DFT results

Q: What does r²SCAN+rVV10 give for Ho4OsTe (Pnma, orthorhombic)?
A: The theoretical density is 10.63 g/cm³, the energy above the lowest-energy combination of other phases is 0 meV per atom and the DOS at EF is 0.71 per eV per atom.